compound	symmetry	case	theory	enthalpy of dissolution per Li atom [eV]	Li solution enthalpy at saturation [eV]	Li-induced volume change per dopant atom [Å3]
Ta2GaN	P6_3/mmc	isolated Li impurity	r2SCAN	-0.71	0.00	-2.6
V5SiC2	I4/mcm	dilute Li solute	r2SCAN	1.44	1.44	-1.4
Ti2Si	I4/mcm	isolated Li impurity	r2SCAN	1.42	1.42	2.3
Co25Ru4	I-43m	dilute Li solute	r2SCAN	0.27	0.27	1.4
Zr2GeN	P6_3/mmc	isolated Li impurity	r2SCAN	-0.41	0.09	-5.0